{"compound": "La2CeO5", "space_group": "C2/c", "method": "r2SCAN", "volume [Å³ per atom]": 16.6}
{"compound": "CsNdCdTe3", "space_group": "Cmcm", "method": "r2SCAN", "density [g/cm³]": 5.36, "energy above competing phases [meV/atom]": -19, "experimental value": "density 5.596 g/cm³ (orthorhombic, X-ray density)"}
{"compound": "BaZn2BiSb", "space_group": "Pnma", "method": "r2SCAN+D3", "energy of formation [eV per atom]": -0.57}
{"compound": "ThNiAl2", "space_group": "Cmcm", "method": "r2SCAN", "density [g/cm³]": 7.55, "energy above competing phases [meV/atom]": 37, "cohesive energy [eV/atom]": 5.02, "states at Fermi level [per eV per atom]": 0.47}
{"compound": "LuMgTl", "space_group": "F-43m", "method": "r2SCAN", "density [g/cm³]": 8.17, "cohesive energy [eV/atom]": 2.92}
{"compound": "Ag2Fe3Cl13", "space_group": "P1", "method": "r2SCAN+rVV10", "calculated least direct gap [eV]": 0.53}
{"compound": "Rb2MnCl6", "space_group": "Fm-3m", "method": "r2SCAN+U+rVV10 fit to orders", "magnon bandwidth by the fit to orders [meV]": 2, "Curie-Weiss temperature by the fit to orders [K]": -21, "magnon speed by the fit to orders [km/s]": 1.8, "experimental value": "Curie-Weiss temperature -26 K (K2PtCl6 type)"}
{"compound": "Ni2PdCl6", "space_group": "P2/c", "method": "PBE", "volume [Å³ per atom]": 24.6}
{"compound": "ferric hydroxide", "space_group": "R3c", "method": "r2SCAN+rVV10", "density [g/cm³]": 3.31, "energy above competing phases [meV/atom]": 38, "cohesive energy [eV/atom]": 4.19, "experimental value": "Fe(OH)3 (phase not stated): density 3.12 g/cm³, cohesive energy 3.9085 eV per atom (298 K)"}
{"compound": "calcium hexafluorotitanate", "space_group": "Fm-3m", "method": "r2SCAN0", "calculated band gap [eV]": 8.42}
{"compound": "Cs2AuTl", "space_group": "Fm-3m", "method": "PBE", "volume [Å³ per atom]": 45.6}
{"compound": "chalcopyrite copper aluminum disulfide", "method": "HSEsol", "calculated band gap [eV]": 3.07, "experimental value": "band gap 3.5 eV (chalcopyrite, 298 K)"}